Simulation summary

Task: estimate the r2SCAN result for Sr3CaAg2 (C2/m).
Answer: mean atoms-in-molecules (AIM) charge on Sr 0.85 e, mean atoms-in-molecules (AIM) charge on Ca 0.89 e and mean atoms-in-molecules (AIM) charge on Ag -1.72 e